Simulation summary

A Sn-on-Ge substitution (site 2 of 2) in PtMo$_{12}$Ge$_{3}$ (#47) (1 in 6) was studied in hybrid DFT (HSE06), where its substitution energy equals 1.08 eV.
The (101) surface of Hf5Te4 (I4/m) (7.0 Å film) was studied in HSEsol, where its calculated band gap equals 0.00 eV.